DFT results

harmonic transition-state theory on r2SCAN+rVV10//rev-vdW-DF2 predicts that the reaction Al(CH3CH(CH2)CH3)3F* + TiF3* → Al(CH3CH(CH2)CH3)2F* + Ti(CH3CH(CH2)CH3)F3* on Al-terminated γ-TiAl(110) (remark: the same calculation in rev-vdW-DF2 missed its lab check on barriers; the slab's lower magnetic state isn't used) has a log10 of the backward rate constant in s⁻¹ (300 °C, per site at unit coverages) of 1.6. r2SCAN+rVV10 on rev-vdW-DF2 geometries gives an ordered monolayer of the alcohol C18H38O (R-OH → RO* + H*, R = octadecyl, H* on a surface anion) on unmodified Cu$_{2}$O (111) surface (3.23 molecules per square nanometre, with 1 in the computational cell) (remark: this kind of calculation missed its lab check; such changes were mostly too negative; a non-stoichiometric surface may be more stable; protons moved, so the layer isn't quite the equation's product; includes a rearrangement of the surface) a change in work function on coating (the step in the vacuum level, with no band bending) of -1.96 eV. harmonic transition-state theory on rev-vdW-DF2 predicts that the elementary step COOH* + * → COH* + O* on Ir(211) (remark: this method missed its lab check on barriers) has a log10 of the forward rate constant in s⁻¹ (200 °C) of -2.6, a log10 of the forward rate constant in s⁻¹ (300 °C) of 0.1, a log10 of the forward rate constant in s⁻¹ (400 °C) of 1.9 and a log10 of the backward rate constant in s⁻¹ (300 °C, per site at unit coverages) of -1.6. PBEsol on HSE06 geometries predicts that interstitial H (charge +1; 2.2 Å into the amorphous InGaZnO4 from the interface; nearest its centre are H at 0.0 Å, O at 1.0 Å and O at 1.8 Å) in a stack of a-Al$_{2}$O$_{3}$/a-InGaZnO$_{4}$ stack (remark: atoms' shifts narrowly missed their lab check; one small model of the interface; includes a wider rearrangement of the stack) has an initial-state O 1s binding-energy shift caused by the defect (one atom 3.5 Å from the defect's centre) of 0.18 eV, an initial-state Ga 2p binding-energy shift caused by the defect (one atom 3.5 Å from the defect's centre) of 0.10 eV, an initial-state O 1s binding-energy shift caused by the defect (one atom 3.6 Å from the defect's centre) of -0.12 eV and an initial-state O 1s binding-energy shift caused by the defect (one atom 3.8 Å from the defect's centre) of 0.18 eV. r2SCAN+rVV10 in VASP predicts that ZrCl$_{4}$ on a TiN(111) slab whose next N layer is fully exchanged for O (molecularly adsorbed at 1.08 per nm²) (remark: not checked against measurements; an idealized termination; at best metastable, as a reacted form is lower in r2SCAN+rVV10) has an adsorption energy (negative if bound) of -0.50 eV. rev-vdW-DF2 predicts that SiH$_{3}$Cl adspecies on the Si termination of C54 TiSi$_{2}$(111) (remark: this method missed its lab check on binding energies; a pose with a barely broken bond is lower; some starts fell apart, so it may be short-lived) has a harmonic free energy of adsorption at 10 Pa (200 °C) of 0.78 eV, a harmonic free energy of adsorption at 10 Pa (300 °C) of 0.99 eV and a harmonic free energy of adsorption at 10 Pa (400 °C) of 1.19 eV. LAK on r2SCAN geometries predicts that a Ga atom (bonded to 5 O at 1.83 to 2.12 Å) in low-density a-InGaZnO$_{4}$ (ρ = 4.75 g/cm³) (sample 6, generated by quenching, no defect introduced) (remark: such values missed their lab check; a learned potential made the glass) has a quadrupole coupling C_Q of ⁷¹Ga of -17.9 MHz. DFT-r2SCAN predicts that a Zn atom (bonded to 3 O at 1.84 to 1.95 Å) in a-InGaZnO (In:Ga:Zn = 5:1:3) (sample 1, generated by quenching, no defect introduced) (remark: such values missed their lab check; a learned potential made the glass) has a quadrupole coupling C_Q of ⁶⁷Zn of 54.2 MHz and a field-gradient asymmetry η of 0.35. PBEsol (partly with r2SCAN force constants) + T-matrix and Boltzmann transport predicts that a substitutional Mn impurity at the Al site in sapphire (aluminium oxide) (defect conc. 1E20/cm3, q = +1, 3 unpaired e⁻, directional avg., excl. free-carrier scattering) (remark: the same calculation in r2SCAN missed its lab check on dopants that give free carriers; the defect's scattering is probably a little low; leaves out scattering by the defect's spin or reorientation) has a reduction of the lattice thermal conductivity at 300 K of 8.3 % and an added thermal resistivity at 300 K of 2.5 m K/kW. DFT-r2SCAN predicts that O trapped at a vacancy of Si in Ni3Si (space group Pm-3m) (O next to 4 Ni, including the vacancy's formation, O taken from H2O with release of H2, removed Si referred to the pure element) (remark: not checked against measurements) has a solution energy (without zero-point energy) of 5.76 eV and a solution energy (with zero-point energy) of 5.52 eV. DFT (LDA) predicts that Lu-doped wurtzite GaN with Lu on 25% of cation sites (fully relaxed, single Ga$_{36}$Lu$_{12}$N$_{48}$ SQS) (remark: not checked against measurements) has a lattice constant a of 3.283 Å and a lattice constant c of 5.201 Å. r2SCAN ΔSCF on r2SCAN+rVV10 geometries predicts that a C atom (bonded to 2 H and 2 C; one of 2 alike) of intact adsorbed (benzene)(1,3-cyclohexadiene)ruthenium on Mo(110) surface with a 1/2 ML (2×1) oxygen overlayer in threefold sites (surface coverage 0.89 nm⁻²) (remark: not checked against measurements; partly dissociated, with a bond stretched by over 18%; at best metastable, as a reacted form is lower) has an initial-state part of the C 1s shift (relative to C bonded to 2 H and 2 C in gaseous Ru(C6H6)(chd), after adding the adsorbate-free surface's work function) of 1.74 eV. DFT (LDA) gives wurtzite-phase ZnO with an uncompensated oxygen vacancy concentration of 6.25% of O sites (stress-free conditions, Zn$_{48}$O$_{45}$ computational cell, concerted polarization reversal of the whole cell via the layered hexagonal geometry) (remark: the same calculation in r2SCAN+rVV10 missed its lab check; real films switch at far lower fields) an intrinsic coercive field from the path's steepest slope (forward) of 20.9 MV/cm and an intrinsic coercive field from the path's steepest slope (backward) of 20.9 MV/cm. PBEsol ΔSCF on r2SCAN+rVV10 geometries predicts that an N atom (in a molecule with no bond to the surface; bonded to 2 C and Zr; one of 3 alike) of intact adsorbed ZrCp(NMe2)3 on amorphous SiO$_{2}$ with a surface Si-CH$_{3}$ density of 4.1 nm⁻² (surface coverage 0.69 nm⁻²) (remark: not checked against measurements; one small patch, and a learned potential made the glass) has a core-level N 1s binding-energy shift (relative to N bonded to 2 C and Zr in gaseous ZrCp(NMe2)3) of -0.58 eV. rev-vdW-DF2 predicts that the reaction Ru(cyclo[CCHCHCHCHCH])* → Ru* + cyclo[CCHCHCHCHCH]* on Ru/Si-terminated CsCl-type RuSi(110) (remark: this method missed its lab check) has an activation barrier from the adsorbed reactant of 1.20 eV. r2SCAN on r2SCAN+rVV10 geometries gives Y impurity replacing Hf at the 180° DW on (010) in the polar o-phase (Pca2_1) of HfO$_{2}$ (Pbca-like wall, tetragonal mode reversed, polar layers in registry, charge state -1, defect at (0, 0, 0) in the nonpolar parent cell, one defect per 53 Å² of wall, wall motion with O passing through the cation plane) (remark: not checked against measurements; uncorrected for its images' field, which can attract the wall) a barrier for the wall to step through the defect (easier direction) of 0.962 eV, a barrier for the wall to step through the defect (harder direction) of 0.997 eV, a highest overall climb for the wall to pass the defect (easier direction) of 0.962 eV and a highest overall climb for the wall to pass the defect (harder direction) of 0.997 eV.